Relaxed structures from a DFT study of interstitial C near the interface of Al2O3 on 4H-SiC(0001)

They can include metastable forms and reference structures, such as a clean host or a free molecule. Learned potentials proposed many of the starting structures, and made any amorphous part.

A periodic cell (Al50C76H4O81Si75, charge +2), relaxed in r2SCAN:
286
Lattice="11.0974 0 0 -0.4268 11.0892 0 0.2194 0.2714 24.2736" pbc="T T T"
C 8.174 0.797 0.119
C 10.342 3.09 0.223
C 7.352 3.755 0.192
C 6.471 6.674 0.241
C 0.419 8.226 0.204
C 5.572 9.622 0.185
C 0.063 0.107 0.289
C 5.177 1.47 0.311
C 2.224 2.361 0.349
C 1.27 5.283 0.34
C 3.398 7.579 0.32
C 8.671 8.928 0.27
C 2.569 10.49 0.298
C 4.14 4.772 0.409
C 9.444 5.996 0.421
Si 6.503 0.231 0.822
Si 8.64 2.508 0.792
Si 6.901 8.431 0.813
Si 0.453 1.842 0.904
Si 5.793 3.108 0.879
Si 7.727 5.468 0.923
Si 1.676 7.059 0.886
Si 3.911 9.269 0.946
Si 0.859 9.907 0.901
Si 9.004 10.693 0.86
Si 3.482 1.08 0.991
Si 4.779 6.465 0.963
Si 9.904 7.717 0.998
Si 2.442 4.052 1.088
Si 10.669 4.753 1.056
C 6.468 0.312 2.734
C 8.599 2.539 2.722
C 5.585 3.302 2.725
C 6.904 8.463 2.732
C 3.465 1.078 2.827
C 0.491 1.825 2.788
C 7.728 5.49 2.796
C 4.739 6.29 2.804
C 1.74 6.989 2.784
C 9.875 7.723 2.848
C 3.887 9.233 2.809
C 0.907 9.942 2.786
C 9.026 10.688 2.757
C 2.6 4.048 2.88
C 10.713 4.761 2.882
Si 1.749 0.571 3.439
Si 9.867 1.315 3.412
Si 6.903 2.034 3.385
Si 3.899 2.797 3.449
Si 8.992 4.252 3.449
Si 6.026 5.029 3.419
Si 8.159 7.228 3.43
Si 5.195 8.014 3.437
Si 2.178 8.717 3.439
Si 10.295 9.458 3.437
Si 7.325 10.184 3.401
Si 4.34 10.936 3.441
Si 0.877 3.525 3.502
Si 3.027 5.8 3.459
Si 0.049 6.501 3.482
C 1.758 0.575 5.317
C 9.868 1.321 5.303
C 6.878 2.054 5.277
C 3.901 2.801 5.318
C 9.005 4.265 5.325
C 6.018 5.014 5.298
C 3.039 5.764 5.33
C 0.054 6.491 5.348
C 8.155 7.23 5.313
C 5.179 7.982 5.314
C 2.187 8.707 5.322
C 10.296 9.457 5.316
C 7.311 10.184 5.292
C 4.324 10.932 5.315
C 0.906 3.53 5.356
Si 6.459 0.325 5.935
Si 3.467 1.069 5.948
Si 8.581 2.543 5.945
Si 5.61 3.291 5.941
Si 7.729 5.507 5.947
Si 9.014 10.684 5.942
Si 0.477 1.799 5.962
Si 2.618 4.032 5.963
Si 10.714 4.765 5.972
Si 4.75 6.254 5.953
Si 1.758 6.988 5.974
Si 9.864 7.73 5.952
Si 6.885 8.467 5.953
Si 3.894 9.207 5.957
Si 0.906 9.937 5.955
C 6.45 0.322 7.81
C 3.467 1.068 7.82
C 0.483 1.797 7.833
C 8.574 2.541 7.824
C 5.613 3.292 7.816
C 2.619 4.024 7.835
C 10.718 4.758 7.841
C 7.737 5.509 7.819
C 4.752 6.247 7.829
C 1.761 6.973 7.845
C 9.867 7.729 7.82
C 6.877 8.461 7.827
C 3.891 9.201 7.838
C 0.911 9.928 7.83
C 9.011 10.683 7.818
Si 5.179 1.562 8.443
Si 8.145 0.812 8.458
Si 2.194 2.297 8.466
Si 10.286 3.023 8.457
Si 7.315 3.8 8.473
Si 4.331 4.519 8.461
Si 1.331 5.246 8.479
Si 9.441 6.009 8.466
Si 6.463 6.733 8.479
Si 3.468 7.473 8.478
Si 0.476 8.201 8.473
Si 8.582 8.956 8.463
Si 5.601 9.688 8.481
Si 2.611 10.437 8.474
Si 10.726 11.154 8.458
C 8.124 0.803 10.347
C 5.179 1.572 10.308
C 10.274 3.006 10.331
C 4.331 4.509 10.349
C 9.457 6.02 10.332
C 8.576 8.958 10.333
C 10.731 11.138 10.336
C 2.201 2.299 10.368
C 7.324 3.816 10.381
C 1.33 5.224 10.376
C 6.467 6.724 10.358
C 3.459 7.463 10.368
C 0.484 8.184 10.361
C 5.59 9.679 10.379
C 2.611 10.443 10.371
Si 0.478 1.782 10.923
Si 8.558 2.524 10.913
Si 5.624 3.287 10.937
Si 9 10.675 10.926
Si 6.411 0.319 10.993
Si 3.49 1.083 10.972
Si 2.627 4.021 10.96
Si 10.692 4.745 10.961
Si 4.765 6.24 10.969
Si 1.753 6.938 10.979
Si 9.859 7.74 10.977
Si 6.875 8.445 11.016
Si 3.883 9.185 10.972
Si 0.909 9.902 10.973
Si 7.786 5.559 11.051
H 0.513 1.737 12.397
O 10.583 4.676 12.543
H 4.731 6.21 12.46
O 6.194 0.383 12.625
O 3.633 1.166 12.647
O 8.44 2.468 12.572
O 5.612 3.211 12.605
O 2.774 4.025 12.637
O 1.828 6.881 12.638
O 9.746 7.906 12.628
O 6.908 8.308 12.613
O 3.773 9.274 12.62
O 0.89 9.702 12.617
O 9.077 10.747 12.558
O 7.996 5.716 12.681
Al 4.258 10.844 13.48
Al 4.021 2.913 13.565
Al 8.11 7.437 13.563
Al 9.353 4.1 13.665
Al 1.999 8.481 13.686
Al 10.165 9.438 13.701
Al 9.575 1.048 13.771
Al 6.903 2.353 13.751
Al 2.553 5.426 13.931
O 10.332 2.624 14.149
O 10.489 11.122 14.427
O 7.97 1.028 14.611
O 5.142 1.946 14.633
O 7.733 3.762 14.604
O 8.693 8.923 14.624
O 2.709 10.131 14.602
O 3.937 4.401 14.727
O 2.874 7.084 14.729
O 0.46 8.728 14.773
O 2.045 1.685 14.894
Al 1.108 11.064 14.861
O 1.269 4.552 14.963
Al 0.714 2.805 15.062
O 9.755 5.235 15.051
O 5.15 10.465 15.137
O 7.617 6.828 15.243
Al 7.941 5.142 15.717
Al 6.694 11.168 15.77
Al 0.134 5.49 15.965
Al 3.817 9.602 16.049
Al 4.74 1.357 16.233
Al 8.148 8.376 16.213
Al 4.442 4.392 16.407
Al 2.845 7.151 16.483
O 10.957 2.371 16.643
O 0.979 6.871 16.646
Al 0.377 8.599 16.588
O 0.592 10.651 16.608
O 6.227 4.397 16.762
O 4.539 7.993 16.799
O 6.4 1.365 16.886
O 2.313 8.863 16.856
O 7.369 10.003 16.901
O 3.454 11.106 17.011
O 4.056 2.768 17.115
O 9.704 8.432 17.154
O 8.874 5.045 17.317
O 3.26 5.528 17.268
Al 0.236 0.907 17.53
Al 6.849 2.942 17.64
O 0.333 4.684 17.624
Al 10.02 3.556 17.735
O 7.313 7.437 17.718
Al 1.921 10.421 17.851
O 8.516 2.592 18.065
Al 5.643 7.751 18.157
Al 8.677 6.475 18.339
O 1.836 1.088 18.381
Al 1.867 5.156 18.374
Al 3.293 2.083 18.544
O 0.572 9.068 18.625
O 9.671 11.214 18.555
Al 7.118 10.281 18.672
O 5.555 9.43 18.891
Al 9.895 9.066 18.955
O 2.39 3.537 19.194
O 4.663 1.114 19.34
O 10.585 2.645 19.26
O 6.172 3.424 19.346
O 2.699 9.948 19.347
Al 9.15 1.456 19.382
O 9.827 7.245 19.433
O 5.379 6.418 19.468
O 7.366 0.783 19.563
O 1.657 6.422 19.648
O 8.197 9.304 19.622
Al 4.31 10.427 19.634
O 8.165 5.499 19.758
Al 1.769 8.394 19.813
Al 6.51 5.085 19.892
Al 1.005 2.801 20.061
Al 5.976 1.928 20.332
O 3.348 8.049 20.635
Al 9.426 6.281 20.913
O 1.448 1.312 21.001
Al 4.457 6.836 20.977
O 10.206 9.676 20.999
O 9.577 1.143 21.212
O 0.738 4.135 21.201
O 4.28 2.311 21.435
Al 1.48 5.818 21.371
Al 8.503 9.179 21.409
O 4.49 10.282 21.412
Al 11.105 0.254 21.496
O 3.412 5.41 21.497
O 1.371 9.059 21.52
O 11.016 6.818 21.746
O 8.294 7.39 21.744
O 7.147 2.315 21.789
O 6.482 5.154 21.75
O 5.712 7.847 21.834
O 9.265 4.66 22.009
Al 3.031 9.268 22.025
O 7.241 10.338 21.979
Al 2.857 1.286 22.113
Al 3.774 3.821 22.171
Al 8.218 0.926 22.372
Al 7.661 3.936 22.467
Al -0.023 8.53 22.504
Al 5.724 9.571 22.477
Al 6.876 6.78 22.56
Al 10.86 4.182 22.713
O 0.463 0.424 23.14
O 2.575 2.748 23.139
O 9.355 9.18 23.137
O 2.768 10.886 23.058
O 1.26 5.255 23.216
O 3.569 8.056 23.179
H 5.378 1.742 23.492
H 9.716 6.305 23.607
C 4.786 4.292 23.76

A periodic cell (Al50C76H4O81Si75, charge +2), relaxed in r2SCAN:
286
Lattice="11.0974 0 0 -0.4268 11.0892 0 0.2194 0.2714 24.2736" pbc="T T T"
C 4.253 4.345 0.041
C 8.162 0.767 0.113
C 6.5 6.626 0.128
C 3.364 7.511 0.076
C 10.312 3.05 0.21
C 7.303 3.713 0.195
Si 4.679 6.149 0.169
C 0.411 8.179 0.198
C 5.568 9.599 0.154
C 0.043 0.057 0.281
C 5.162 1.486 0.31
C 8.654 8.882 0.255
C 2.57 10.445 0.25
C 2.197 2.304 0.357
C 1.271 5.204 0.359
C 9.437 5.949 0.429
Si 6.475 0.237 0.79
Si 8.596 2.486 0.779
Si 5.607 3.237 0.806
Si 1.675 6.982 0.822
Si 6.868 8.381 0.759
Si 3.91 9.17 0.849
Si 8.985 10.654 0.844
Si 0.441 1.807 0.872
Si 7.713 5.403 0.879
Si 0.859 9.865 0.868
Si 3.476 1.04 0.961
Si 2.616 4.027 0.964
Si 10.685 4.705 1.04
Si 9.893 7.671 0.981
C 4.649 6.213 1.931
C 6.46 0.264 2.718
C 8.593 2.495 2.721
C 5.591 3.251 2.744
C 6.894 8.406 2.712
C 9.021 10.641 2.749
C 3.462 1.036 2.813
C 0.484 1.772 2.771
C 2.622 4.001 2.832
C 7.721 5.447 2.788
C 1.755 6.942 2.762
C 9.867 7.682 2.84
C 3.883 9.163 2.757
C 0.914 9.894 2.768
C 10.717 4.715 2.876
C 4.772 6.202 3.174
Si 1.747 0.529 3.42
Si 9.864 1.275 3.398
Si 6.894 1.985 3.368
Si 3.906 2.756 3.449
Si 9.009 4.199 3.438
Si 8.159 7.18 3.429
Si 2.177 8.67 3.425
Si 10.296 9.417 3.422
Si 7.326 10.15 3.383
Si 4.33 10.899 3.409
Si 0.894 3.469 3.461
Si 6.155 4.833 3.533
Si 2.868 5.683 3.541
Si 0.037 6.457 3.463
Si 5.232 8.111 3.495
C 1.756 0.532 5.307
C 9.867 1.279 5.296
C 6.879 2.003 5.278
C 3.901 2.754 5.327
C 0.913 3.484 5.335
C 9.009 4.223 5.323
C 0.057 6.451 5.338
C 8.154 7.186 5.316
C 5.183 7.954 5.345
C 2.188 8.663 5.315
C 10.297 9.417 5.307
C 7.311 10.139 5.283
C 4.32 10.883 5.298
C 6.041 4.951 5.368
C 3.023 5.712 5.375
Si 6.458 0.278 5.929
Si 3.462 1.022 5.944
Si 8.581 2.497 5.943
Si 9.869 7.694 5.949
Si 0.904 9.9 5.949
Si 9.016 10.645 5.934
Si 0.476 1.757 5.951
Si 5.609 3.217 5.971
Si 2.611 3.963 5.983
Si 10.723 4.719 5.962
Si 7.757 5.466 5.976
Si 4.754 6.207 5.981
Si 1.744 6.96 5.991
Si 6.903 8.431 5.97
Si 3.88 9.178 5.971
C 6.447 0.279 7.809
C 3.466 1.026 7.82
C 0.483 1.761 7.827
C 8.574 2.503 7.824
C 5.613 3.246 7.837
C 2.619 3.982 7.848
C 10.723 4.721 7.836
C 7.745 5.472 7.837
C 4.753 6.208 7.843
C 9.869 7.693 7.818
C 6.88 8.422 7.838
C 3.888 9.163 7.845
C 0.911 9.891 7.826
C 9.009 10.645 7.813
C 1.761 6.939 7.855
Si 8.143 0.774 8.458
Si 5.177 1.517 8.454
Si 2.193 2.254 8.474
Si 10.287 2.986 8.457
Si 7.319 3.759 8.485
Si 4.33 4.476 8.476
Si 1.332 5.208 8.486
Si 9.45 5.975 8.473
Si 6.468 6.695 8.493
Si 3.466 7.438 8.491
Si 0.474 8.169 8.479
Si 8.587 8.921 8.468
Si 5.6 9.65 8.489
Si 2.608 10.401 8.481
Si 10.725 11.119 8.454
C 8.12 0.77 10.347
C 5.178 1.536 10.317
C 10.274 2.976 10.333
C 9.463 5.991 10.334
C 8.578 8.928 10.337
C 10.729 11.106 10.332
C 2.2 2.266 10.374
C 7.324 3.785 10.388
C 4.33 4.476 10.358
C 1.333 5.194 10.377
C 6.469 6.69 10.368
C 3.46 7.431 10.378
C 0.485 8.154 10.364
C 5.587 9.642 10.384
C 2.611 10.412 10.376
Si 0.476 1.75 10.925
Si 8.556 2.491 10.918
Si 5.623 3.253 10.948
Si 8.999 10.648 10.931
Si 6.408 0.282 11.002
Si 3.49 1.052 10.983
Si 2.624 3.99 10.971
Si 10.696 4.717 10.961
Si 4.766 6.206 10.98
Si 1.752 6.908 10.989
Si 9.862 7.712 10.986
Si 6.877 8.413 11.021
Si 3.879 9.154 10.986
Si 0.907 9.873 10.974
Si 7.793 5.528 11.059
H 0.507 1.704 12.398
O 10.598 4.67 12.542
H 4.733 6.179 12.47
O 6.182 0.331 12.627
O 8.431 2.439 12.572
O 5.605 3.19 12.613
O 2.767 4.008 12.645
O 1.832 6.861 12.648
O 9.754 7.893 12.634
O 6.911 8.279 12.616
O 3.753 9.248 12.634
O 0.888 9.679 12.615
O 9.077 10.739 12.56
O 3.631 1.142 12.655
O 8.019 5.69 12.686
Al 4.251 10.824 13.495
Al 3.999 2.901 13.589
Al 8.125 7.436 13.575
Al 9.357 4.135 13.671
Al 2.005 8.486 13.697
Al 10.18 9.445 13.709
Al 9.573 1.062 13.763
Al 6.907 2.375 13.772
Al 2.553 5.44 13.936
O 10.329 2.642 14.134
O 10.505 11.142 14.409
O 7.968 1.04 14.613
O 5.146 1.958 14.648
O 7.742 3.78 14.603
O 8.702 8.928 14.619
O 2.713 10.158 14.618
O 3.937 4.414 14.728
O 2.876 7.105 14.737
O 0.469 8.742 14.788
O 2.06 1.733 14.867
Al 1.118 11.108 14.87
Al 0.711 2.839 15.049
O 1.266 4.583 14.964
O 9.76 5.267 15.049
O 5.15 10.473 15.148
O 7.613 6.84 15.244
Al 7.931 5.156 15.728
Al 6.69 11.187 15.774
Al 0.135 5.524 15.974
Al 3.825 9.628 16.076
Al 8.146 8.399 16.214
Al 4.747 1.387 16.254
Al 4.448 4.421 16.41
Al 2.853 7.179 16.493
O 10.955 2.411 16.621
Al 0.381 8.629 16.606
O 0.603 10.708 16.608
O 0.991 6.901 16.66
O 6.238 4.411 16.753
O 4.543 8.014 16.801
O 6.405 1.383 16.898
O 2.326 8.9 16.89
O 7.375 10.026 16.894
O 4.063 2.8 17.121
O 9.703 8.466 17.143
O 3.478 11.133 17.051
O 8.88 5.071 17.311
O 3.265 5.556 17.271
Al 0.228 0.965 17.541
O 0.333 4.718 17.63
Al 6.854 2.961 17.66
Al 10.026 3.585 17.731
O 7.305 7.462 17.715
Al 1.913 10.482 17.866
O 8.526 2.623 18.064
Al 5.638 7.791 18.172
Al 8.667 6.498 18.335
O 1.832 1.156 18.368
Al 1.867 5.195 18.385
O 9.666 11.234 18.541
Al 3.282 2.154 18.558
O 0.57 9.096 18.595
Al 7.115 10.33 18.664
Al 9.888 9.1 18.944
O 5.539 9.495 18.86
O 10.611 2.638 19.227
O 2.385 3.592 19.197
O 6.178 3.458 19.338
O 4.612 1.213 19.43
Al 9.148 1.478 19.382
O 9.84 7.262 19.406
O 2.64 10.095 19.41
O 5.383 6.456 19.481
O 7.362 0.823 19.559
O 8.185 9.328 19.598
Al 4.296 10.501 19.603
O 8.16 5.516 19.747
O 1.674 6.45 19.673
Al 1.761 8.412 19.773
Al 6.5 5.109 19.894
Al 1.012 2.84 20.066
Al 5.946 2.023 20.401
O 3.409 8.165 20.466
Al 9.447 6.29 20.886
O 1.489 1.369 21.023
Al 4.397 6.893 20.954
O 10.201 9.712 20.966
O 9.602 1.174 21.199
O 0.683 4.173 21.172
Al 1.476 5.822 21.402
Al 8.516 9.208 21.381
O 4.524 10.358 21.383
Al 11.138 0.28 21.473
O 1.346 9.043 21.457
O 4.386 2.527 21.563
O 3.41 5.494 21.583
O 8.286 7.422 21.642
O 6.466 5.141 21.745
O 11.003 6.828 21.743
O 7.181 2.33 21.791
O 5.655 7.843 21.887
Al 2.999 9.408 21.882
O 9.245 4.687 22.012
O 7.257 10.352 21.962
Al 2.956 1.424 22.086
Al 8.243 0.939 22.362
Al 5.73 9.603 22.443
Al 7.657 3.944 22.488
Al 3.871 4.007 22.509
Al 6.917 6.778 22.457
Al -0.019 8.528 22.493
Al 10.84 4.176 22.706
O 3.352 8.141 23.005
O 2.746 10.96 23.002
O 0.386 0.315 23.133
O 9.341 9.121 23.12
O 2.557 2.785 23.155
O 1.227 5.233 23.209
H 5.355 1.76 23.488
H 9.711 6.266 23.614

A periodic cell (Al50C76H4O81Si75, charge +4), relaxed in r2SCAN:
286
Lattice="11.0974 0 0 -0.4268 11.0892 0 0.2194 0.2714 24.2736" pbc="T T T"
C 8.167 0.777 0.117
C 6.586 6.684 0.066
C 5.575 9.621 0.143
C 10.304 3.056 0.206
C 7.283 3.723 0.215
C 0.413 8.181 0.202
C 8.684 8.898 0.233
C 2.566 10.491 0.222
C 0.052 0.055 0.262
C 5.159 1.512 0.319
C 2.228 2.347 0.381
C 1.27 5.21 0.367
C 9.437 5.95 0.437
C 4.323 4.538 0.574
Si 6.482 0.243 0.796
Si 8.593 2.487 0.791
Si 1.681 6.987 0.825
Si 6.899 8.41 0.752
Si 3.899 9.214 0.821
Si 0.44 1.818 0.855
Si 5.667 3.187 0.947
Si 7.708 5.418 0.893
Si 0.867 9.864 0.865
Si 8.986 10.666 0.854
Si 3.478 1.049 0.98
Si 9.9 7.67 0.984
Si 2.528 4.023 1.105
Si 10.674 4.706 1.054
C 4.546 5.67 1.514
C 6.453 0.225 2.719
C 8.579 2.465 2.73
C 6.876 8.356 2.683
C 3.868 9.109 2.715
C 8.998 10.605 2.75
C 3.456 0.987 2.823
C 0.468 1.736 2.76
C 5.6 3.165 2.818
C 7.686 5.412 2.793
C 1.758 6.895 2.759
C 9.861 7.65 2.84
C 0.903 9.866 2.762
C 2.566 3.937 2.917
C 10.695 4.683 2.886
C 4.708 6.012 2.867
Si 1.736 0.492 3.417
Si 9.849 1.238 3.394
Si 6.895 1.928 3.403
Si 8.976 4.176 3.44
Si 8.141 7.14 3.41
Si 5.164 7.871 3.35
Si 2.17 8.626 3.399
Si 10.285 9.383 3.414
Si 7.296 10.087 3.371
Si 4.33 10.827 3.398
Si 3.892 2.697 3.478
Si 0.855 3.429 3.494
Si 6.056 4.834 3.512
Si 2.943 5.646 3.528
Si 0.04 6.423 3.459
C 1.741 0.498 5.308
C 9.852 1.241 5.296
C 6.872 1.955 5.301
C 3.886 2.711 5.348
C 8.988 4.187 5.328
C 0.043 6.415 5.338
C 8.14 7.147 5.303
C 5.157 7.871 5.261
C 2.172 8.624 5.297
C 10.284 9.382 5.302
C 7.292 10.091 5.273
C 4.309 10.833 5.29
C 0.883 3.444 5.36
C 6.019 4.915 5.362
C 3.012 5.675 5.373
Si 6.441 0.231 5.925
Si 3.45 0.976 5.941
Si 8.566 2.462 5.947
Si 9.848 7.658 5.934
Si 6.859 8.377 5.925
Si 3.878 9.112 5.926
Si 0.891 9.862 5.936
Si 8.994 10.604 5.922
Si 0.457 1.719 5.957
Si 5.599 3.187 5.969
Si 2.593 3.935 5.981
Si 10.697 4.688 5.963
Si 7.726 5.429 5.963
Si 4.735 6.165 5.961
Si 1.734 6.918 5.976
C 6.435 0.235 7.809
C 3.456 0.984 7.821
C 0.471 1.722 7.836
C 8.564 2.468 7.833
C 5.602 3.209 7.841
C 10.707 4.687 7.842
C 7.731 5.436 7.835
C 4.739 6.169 7.84
C 9.854 7.659 7.812
C 6.859 8.38 7.814
C 3.879 9.115 7.819
C 0.9 9.852 7.821
C 8.996 10.609 7.808
C 2.604 3.945 7.852
C 1.746 6.903 7.85
Si 8.125 0.742 8.461
Si 5.161 1.484 8.458
Si 2.179 2.221 8.479
Si 10.27 2.957 8.466
Si 7.298 3.73 8.493
Si 4.312 4.443 8.481
Si 1.316 5.179 8.488
Si 9.427 5.95 8.472
Si 6.442 6.663 8.488
Si 3.449 7.402 8.485
Si 0.458 8.136 8.475
Si 8.561 8.89 8.458
Si 5.576 9.61 8.477
Si 2.597 10.361 8.472
Si 10.709 11.086 8.455
C 8.109 0.738 10.349
C 5.17 1.5 10.319
C 10.266 2.942 10.343
C 9.447 5.968 10.333
C 8.564 8.899 10.331
C 10.724 11.072 10.33
C 2.195 2.229 10.378
C 7.308 3.759 10.396
C 4.317 4.438 10.364
C 1.324 5.16 10.38
C 6.456 6.657 10.366
C 3.45 7.393 10.375
C 0.478 8.119 10.36
C 5.573 9.601 10.372
C 2.606 10.372 10.368
Si 0.478 1.709 10.939
Si 8.55 2.458 10.939
Si 9.002 10.614 10.948
Si 6.408 0.233 11.015
Si 3.489 1.006 10.997
Si 5.614 3.212 10.982
Si 2.619 3.949 10.994
Si 10.696 4.681 10.97
Si 4.76 6.161 10.995
Si 1.75 6.868 11.006
Si 9.865 7.678 11.003
Si 6.879 8.374 11.03
Si 3.874 9.106 11.004
Si 0.908 9.83 10.98
Si 7.792 5.493 11.082
H 0.508 1.666 12.409
O 10.578 4.68 12.544
H 4.733 6.144 12.482
O 6.169 0.264 12.625
O 8.417 2.426 12.581
O 5.579 3.153 12.636
O 9.754 7.883 12.638
O 6.906 8.26 12.621
O 3.737 9.212 12.646
O 0.89 9.645 12.614
O 9.081 10.733 12.569
O 3.623 1.092 12.658
O 2.742 3.979 12.659
O 8.017 5.685 12.696
O 1.836 6.836 12.658
Al 4.252 10.792 13.518
Al 8.133 7.45 13.598
Al 3.91 2.839 13.656
Al 9.357 4.149 13.701
Al 2.012 8.481 13.718
Al 10.213 9.447 13.731
Al 9.581 1.066 13.775
Al 6.897 2.401 13.805
Al 2.565 5.448 13.953
O 10.339 2.654 14.125
O 10.554 11.164 14.387
O 7.968 1.053 14.612
O 7.749 3.796 14.618
O 8.717 8.945 14.618
O 2.723 10.187 14.63
O 5.136 1.937 14.668
O 3.926 4.409 14.741
O 2.886 7.119 14.747
O 2.118 1.82 14.798
O 0.48 8.728 14.803
Al 1.161 11.179 14.876
Al 0.723 2.886 15.036
O 1.262 4.623 14.964
O 9.767 5.286 15.063
O 5.168 10.454 15.154
O 7.621 6.862 15.253
Al 7.924 5.179 15.748
Al 6.694 11.196 15.772
Al 0.143 5.562 15.989
Al 3.844 9.648 16.103
Al 8.161 8.427 16.222
Al 4.766 1.417 16.297
Al 4.458 4.45 16.417
Al 2.874 7.205 16.506
O 10.993 2.449 16.608
Al 0.405 8.65 16.623
O 0.65 10.788 16.604
O 6.253 4.437 16.744
O 1.018 6.924 16.694
O 4.557 8.036 16.811
O 6.429 1.403 16.909
O 2.343 8.934 16.909
O 7.392 10.05 16.892
O 4.077 2.832 17.143
O 9.723 8.506 17.139
O 3.513 11.154 17.088
O 8.884 5.096 17.323
O 3.283 5.584 17.284
Al 0.256 1.023 17.562
O 0.343 4.752 17.641
Al 6.888 2.992 17.653
Al 10.046 3.616 17.726
O 7.317 7.49 17.72
Al 1.926 10.528 17.888
O 8.557 2.642 18.052
Al 5.654 7.833 18.179
Al 8.678 6.528 18.343
O 1.853 1.211 18.402
Al 1.873 5.246 18.392
O 9.694 11.263 18.541
Al 3.294 2.22 18.591
O 0.585 9.145 18.582
Al 7.12 10.376 18.653
Al 9.896 9.155 18.935
O 5.543 9.547 18.855
O 10.646 2.655 19.212
O 2.401 3.655 19.23
O 6.214 3.494 19.324
Al 9.175 1.508 19.38
O 9.862 7.298 19.398
O 4.615 1.285 19.484
O 5.397 6.501 19.501
O 2.631 10.183 19.46
O 7.38 0.867 19.561
O 8.188 9.369 19.577
Al 4.305 10.564 19.592
O 1.69 6.484 19.704
O 8.167 5.55 19.76
Al 1.755 8.444 19.767
Al 6.507 5.142 19.891
Al 1.022 2.898 20.083
Al 6.007 2.068 20.392
O 3.421 8.232 20.419
Al 9.459 6.334 20.877
Al 4.387 6.961 20.94
O 10.196 9.762 20.943
O 1.52 1.469 21.1
O 9.637 1.223 21.2
O 0.655 4.229 21.178
Al 1.458 5.867 21.429
O 1.324 9.101 21.425
Al 8.525 9.252 21.353
O 4.541 10.423 21.379
Al 11.172 0.315 21.455
O 4.469 2.676 21.597
O 8.272 7.474 21.578
O 3.43 5.584 21.663
O 7.214 2.356 21.798
O 6.434 5.151 21.76
O 11.001 6.864 21.761
Al 2.976 9.522 21.811
O 5.615 7.875 21.94
O 9.22 4.738 22.036
O 7.275 10.391 21.955
Al 3.038 1.555 22.092
Al 8.279 0.969 22.36
Al 6.941 6.811 22.414
Al 5.742 9.666 22.434
Al 7.651 3.966 22.504
Al 3.973 4.145 22.546
Al -0.007 8.571 22.497
Al 10.813 4.216 22.711
O 3.207 8.257 22.959
O 2.732 11.067 22.985
O 9.338 9.103 23.11
O -0.108 11.292 23.131
O 2.722 2.925 23.218
O 1.22 5.234 23.228
H 5.382 1.802 23.498
H 9.698 6.269 23.621
Si 4.977 6.748 24.271
C 3.53 7.878 24.255
